Simulation summary

pristine Ta(110), ordered monolayer of the thiol C12H10S (R-SH → RS* + ½ H2, R = biphenyl-4-yl), Γ = 3.72 molecules nm⁻², 2/cell by BEEF-vdW on rev-vdW-DF2 geometries (remark: not checked against measurements; a packing with broken molecules is lower, so the layer may not last) → reaction energy per molecule (from the uncoated surface and the gas, negative if favourable) -3.01 eV